Simulation summary

Within MACE-MPA-0 (machine-learned potential), MgBi2O6 in Pmn21 is found to have an E_f of -1.31 eV per atom.
Within r2SCAN, neutral V_O (4-fold site) in Hf2 O8 Ti1 Zr1 in I-42m (24-atom cell) (remark: doubtful: the result may have an error that comes from the set-up or the analysis) is found to have an average outward breathing displacement of the defect's nearest neighbours of -0.154 Å.